First-principles data

With a collision-limit estimate on PBE0-D3(BJ), we obtain for the gas-phase reaction BMe2(NC4H8) → BMe2 + NC4H8 (NC4H8: pyrrolidino) (remark: not checked against measurements) a log10 of the upper-bound first-order rate constant (s⁻¹) in the high-pressure limit at 200 °C of -34.6, a log10 of the upper-bound first-order rate constant (s⁻¹) in the high-pressure limit at 300 °C of -25.0 and a log10 of the upper-bound first-order rate constant (s⁻¹) in the high-pressure limit at 400 °C of -18.2.

Calculations on the gas-phase reaction Pt(allyl)2 → Pt(allyl) + allyl with a collision-limit estimate on ωB97M(2)//PBE0-D3(BJ) (remark: not checked against measurements) yield a log10 of the upper-bound first-order rate constant (s⁻¹) in the high-pressure limit at 200 °C of -25.2, a log10 of the upper-bound first-order rate constant (s⁻¹) in the high-pressure limit at 300 °C of -17.2 and a log10 of the upper-bound first-order rate constant (s⁻¹) in the high-pressure limit at 400 °C of -11.5.

With a collision-limit estimate on CCSD(T)//PBE0-D3(BJ), we obtain for the gas-phase reaction GeMe3(NSi2H6) → GeMe3 + NSi2H6 (NSi2H6: disilylamido) (remark: not checked against measurements) a log10 of the upper-bound first-order rate constant (s⁻¹) in the high-pressure limit at 200 °C of -26.1, a log10 of the upper-bound first-order rate constant (s⁻¹) in the high-pressure limit at 300 °C of -18.2 and a log10 of the upper-bound first-order rate constant (s⁻¹) in the high-pressure limit at 400 °C of -12.6.

With a collision-limit estimate on r²SCAN-D4//PBE0-D3(BJ), we obtain for the gas-phase reaction ScCl3 → ScCl2 + Cl (remark: not checked against measurements) a log10 of the upper-bound first-order rate constant (s⁻¹) in the high-pressure limit at 200 °C of -38.5, a log10 of the upper-bound first-order rate constant (s⁻¹) in the high-pressure limit at 300 °C of -28.8 and a log10 of the upper-bound first-order rate constant (s⁻¹) in the high-pressure limit at 400 °C of -22.0.

Calculations on the gas-phase reaction [AlFCl2]2 → 2 AlFCl2 with a collision-limit estimate on ωB97M-V//PBE0-D3(BJ) (remark: not checked against measurements) yield a log10 of the upper-bound first-order rate constant (s⁻¹) in the high-pressure limit at 200 °C of -1.2, a log10 of the upper-bound first-order rate constant (s⁻¹) in the high-pressure limit at 300 °C of 2.5 and a log10 of the upper-bound first-order rate constant (s⁻¹) in the high-pressure limit at 400 °C of 5.0.

Calculations on the gas-phase reaction TeMe(NHMe) → TeMe + NHMe with a collision-limit estimate on ωB97M-V//PBE0-D3(BJ) (remark: not checked against measurements; spin-orbit coupling is treated only roughly) yield a log10 of the upper-bound first-order rate constant (s⁻¹) in the high-pressure limit at 200 °C of -2.6, a log10 of the upper-bound first-order rate constant (s⁻¹) in the high-pressure limit at 300 °C of 1.0 and a log10 of the upper-bound first-order rate constant (s⁻¹) in the high-pressure limit at 400 °C of 3.6.

Calculations on the gas-phase reaction ZrCpCl3 → ZrCpCl2 + Cl with a collision-limit estimate on ωB97M-V//PBE0-D3(BJ) (remark: not checked against measurements) yield a log10 of the upper-bound first-order rate constant (s⁻¹) in the high-pressure limit at 200 °C of -32.4, a log10 of the upper-bound first-order rate constant (s⁻¹) in the high-pressure limit at 300 °C of -23.7 and a log10 of the upper-bound first-order rate constant (s⁻¹) in the high-pressure limit at 400 °C of -17.5.

Calculations on the gas-phase reaction [Hf(NH2)4]2 → 2 Hf(NH2)4 with a collision-limit estimate on r²SCAN-D4//PBE0-D3(BJ) (remark: not checked against measurements) yield a log10 of the upper-bound first-order rate constant (s⁻¹) in the high-pressure limit at 200 °C of 4.6, a log10 of the upper-bound first-order rate constant (s⁻¹) in the high-pressure limit at 300 °C of 7.5 and a log10 of the upper-bound first-order rate constant (s⁻¹) in the high-pressure limit at 400 °C of 9.5.

Calculations on the gas-phase reaction Zr(SiCl3)(NMe2)3 → Zr(NMe2)3 + SiCl3 with a collision-limit estimate on PBE0-D3(BJ) (remark: not checked against measurements) yield a log10 of the upper-bound first-order rate constant (s⁻¹) in the high-pressure limit at 200 °C of -15.1, a log10 of the upper-bound first-order rate constant (s⁻¹) in the high-pressure limit at 300 °C of -9.0 and a log10 of the upper-bound first-order rate constant (s⁻¹) in the high-pressure limit at 400 °C of -4.7.

Calculations on the gas-phase reaction BHCl2 → BHCl + Cl with a collision-limit estimate on CCSD(T)//PBE0-D3(BJ) (remark: not checked against measurements) yield a log10 of the upper-bound first-order rate constant (s⁻¹) in the high-pressure limit at 200 °C of -38.4, a log10 of the upper-bound first-order rate constant (s⁻¹) in the high-pressure limit at 300 °C of -28.7 and a log10 of the upper-bound first-order rate constant (s⁻¹) in the high-pressure limit at 400 °C of -21.9.

With a collision-limit estimate on r²SCAN-D4//PBE0-D3(BJ), we obtain for the gas-phase reaction SnMe2(OH)2 → SnMe2(OH) + OH (remark: not checked against measurements) a log10 of the upper-bound first-order rate constant (s⁻¹) in the high-pressure limit at 200 °C of -23.8, a log10 of the upper-bound first-order rate constant (s⁻¹) in the high-pressure limit at 300 °C of -16.5 and a log10 of the upper-bound first-order rate constant (s⁻¹) in the high-pressure limit at 400 °C of -11.4.

With a collision-limit estimate on ωB97M-V//PBE0-D3(BJ), we obtain for the gas-phase reaction Hf(tBu)(OMe)3 → Hf(OMe)3 + tBu (remark: not checked against measurements) a log10 of the upper-bound first-order rate constant (s⁻¹) in the high-pressure limit at 200 °C of -8.7, a log10 of the upper-bound first-order rate constant (s⁻¹) in the high-pressure limit at 300 °C of -3.4 and a log10 of the upper-bound first-order rate constant (s⁻¹) in the high-pressure limit at 400 °C of 0.3.

With a collision-limit estimate on r²SCAN-D4//PBE0-D3(BJ), we obtain for the gas-phase reaction YCl2(SMe) → YCl2 + SMe (remark: not checked against measurements) a log10 of the upper-bound first-order rate constant (s⁻¹) in the high-pressure limit at 200 °C of -21.3, a log10 of the upper-bound first-order rate constant (s⁻¹) in the high-pressure limit at 300 °C of -14.4 and a log10 of the upper-bound first-order rate constant (s⁻¹) in the high-pressure limit at 400 °C of -9.5.

Calculations on the gas-phase reaction AlF3(py) → AlF3 + pyridine (py: pyridine) with a collision-limit estimate on PBE0-D3(BJ) (remark: not checked against measurements) yield a log10 of the upper-bound first-order rate constant (s⁻¹) in the high-pressure limit at 200 °C of -2.1, a log10 of the upper-bound first-order rate constant (s⁻¹) in the high-pressure limit at 300 °C of 1.4 and a log10 of the upper-bound first-order rate constant (s⁻¹) in the high-pressure limit at 400 °C of 3.8.

Calculations on the gas-phase reaction ZrF(OH)3 → ZrF(OH)2 + OH with a collision-limit estimate on ωB97M-V//PBE0-D3(BJ) (remark: not checked against measurements) yield a log10 of the upper-bound first-order rate constant (s⁻¹) in the high-pressure limit at 200 °C of -40.7, a log10 of the upper-bound first-order rate constant (s⁻¹) in the high-pressure limit at 300 °C of -30.6 and a log10 of the upper-bound first-order rate constant (s⁻¹) in the high-pressure limit at 400 °C of -23.6.

With a collision-limit estimate on ωB97M-V//PBE0-D3(BJ), we obtain for the gas-phase reaction GeH2I2 → GeH2I + I (remark: not checked against measurements) a log10 of the upper-bound first-order rate constant (s⁻¹) in the high-pressure limit at 200 °C of -10.6, a log10 of the upper-bound first-order rate constant (s⁻¹) in the high-pressure limit at 300 °C of -5.8 and a log10 of the upper-bound first-order rate constant (s⁻¹) in the high-pressure limit at 400 °C of -2.4.